With ωB97X-D3(BJ), we obtain for the gas-phase protolysis WF4I2 + HI → WF3I3 + HF a distance between the newly bonded W and I atoms in the first product of 2.60 Å, a Mayer's bond order for the new tungsten-iodine bond in the first-listed product of 1.27, a first product's Hirshfeld charge on tungsten of 0.61 e, a d(H–F) of the new bond in the second product of 0.93 Å and a Mayer bond index for the H-F bond formed in the second product of 0.97.
With RPBE//rev-vdW-DF2, we obtain for dissociation of adsorbed CH<sub>3</sub>C(CH<sub>2</sub>)NH<sub>2</sub> into CH<sub>2</sub>C(CH<sub>2</sub>)NH<sub>2</sub>* and H* on Al-terminated NiAl(100) (remark: not checked against measurements) a ΔE<sub>rxn</sub> (species adsorbed separately) of 0.11 eV.
With rev-vdW-DF2, we obtain for the reaction RuCl2(CO)3* → RuCl2(CO)2* + CO* on Ru/Si-terminated CsCl-type RuSi(110) precovered with 16.5 Ru per nm² (cell cross-section 0.97 nm^2) (remark: the surface itself rearranges; the program warned about an electronic state) a ruthenium-carbon distance in the activated complex (bond being broken) of 2.66 Å, an imaginary frequency of the transition state (magnitude, rigid slab) of 178 1/cm, a net QTAIM charge on the adsorbate in the transition state of -1.63 e and a ZPE(TS) − ZPE(reactant state) of -0.02 eV.
With r²SCAN+rVV10, we obtain for the band of the antisymmetric Hf-O stretch of OH bonded to Hf (one mode per cell) at the reacting site before the step Hf-O-H* + Zr(NMe2)4 → Hf-O-Zr(NMe2)3* + HNMe2 (earlier: HfCl4 binds at O-H and loses Cl as HCl, then H2O replaces the grafted group's Cl with OH, releasing HCl (three times)) on α-cristobalite SiO<sub>2</sub>(101) surface with 4.9 single silanol groups per nm² (supercell cross-section 1.6 nm²) an average bond length for the stretching mode of 2.026 Å and a longitudinal Cartesian force constant between the bonded atoms of 14.5 eV/Å².